Fr2NiH4 in #139 (lattice parameters set to Fr2PtH4 values) was studied in DFT (r2SCAN), where its bulk elastic modulus equals 10 GPa. Within SevenNet-l3i5 (machine-learned potential), AgCu3Al3 in #160 is found to have a bulk elastic modulus of 123 GPa. Within PET-OMat-S (machine-learned potential), Mn3Co2Pt3Ni4 in #10 is found to have a bulk elastic modulus of 188 GPa. Ba2Pt2Au2BiAsP2 in #99 was studied in MACE-MPA-0 (machine-learned potential), where its bulk elastic modulus equals 77 GPa. Within DFT (r2SCAN), RbTl3I4 in Cmmm is found to have a bulk elastic modulus of 15 GPa. Hf3Ru2Ni in I4/mmm (I4/mmm order with 67% unlike pairs) was studied in DFT (PBEsol), where its bulk elastic modulus equals 194 GPa. Cd2NiC10N4O8H14Cl4 in #2 was studied in DFT (r2SCAN), where its bulk elastic modulus equals 20 GPa. KLaI4 in P4/mmm was studied in PET-MAD-S 1.6 (machine-learned potential), where its bulk elastic modulus equals 19 GPa. Within rVV10, ZrPt4Se8Te2 in #156 is found to have a bulk elastic modulus of 47 GPa. PdRu8 in #139 was studied in DFT (r2SCAN), where its bulk elastic modulus equals 307 GPa. Within EAM (force field), ZrTa4 in #69 is found to have a bulk elastic modulus of 173 GPa. Within DFT (PBEsol), Bi2CN2O2 in #194 is found to have a bulk elastic modulus of 106 GPa. Within PET-OMAD-S+D3(BJ) (machine-learned potential), CuCd2InSe4 in #121 is found to have a bulk elastic modulus of 61 GPa. Within DFT (r2SCAN), MgAl2Te4 in Ama2 is found to have a bulk elastic modulus of 30 GPa. Mo2FePt9 in #123 (lattice parameters set to Cr2FePt9 values) was studied in DFT (r2SCAN), where its bulk elastic modulus equals 296 GPa. Within PET-OMAD-S (machine-learned potential), CuPdAu7 in P-31m is found to have a bulk elastic modulus of 166 GPa. Ti2FeCo9 in #123 was studied in EAM (force field), where its bulk elastic modulus equals 159 GPa. Ir2Cu5 in #166 was studied in PET-OMat-S (machine-learned potential), where its bulk elastic modulus equals 182 GPa. CsLaTa2O6 in #225 was studied in DFT (PBEsol), where its bulk elastic modulus equals 204 GPa. Within PET-OMat-S (machine-learned potential), MgIn4Sb4S in #160 is found to have a bulk elastic modulus of 38 GPa. Cu2MnSiS3Se in #8 (lattice parameters set to Cu2CdSiS3Se values) was studied in MACE-MPA-0 (machine-learned potential), where its bulk elastic modulus equals 54 GPa. Within MACE-MPA-0 (machine-learned potential), Cd2GaBiO6 in #146 (lattice parameters set to Mg2GaBiO6 values) is found to have a bulk elastic modulus of 242 GPa. MgCdC2O6 in #148 (lattice parameters set to MgFeC2O6 values) was studied in DFT (PBEsol), where its bulk elastic modulus equals 169 GPa. Within DFT (PBEsol), MgPtNiIn in #216 is found to have a bulk elastic modulus of 144 GPa.